Simulation summary

harmonic transition-state theory on RPBE//rev-vdW-DF2 run on acac-release step SiHOC(CH3)(CHC(CH3)(O))* ⟶ acac* + SiH* at the Ir(100) surface, acac: acetylacetonate finished: log10 of the rate constant of the forward reaction in s⁻¹ at 200 °C = 10.3, log10 of the rate constant of the forward reaction in s⁻¹ at 300 °C = 10.8, log10 of the rate constant of the forward reaction in s⁻¹ at 400 °C = 11.1, log10(k_rev/s⁻¹) at 300 °C, per site at unit coverages = 5.1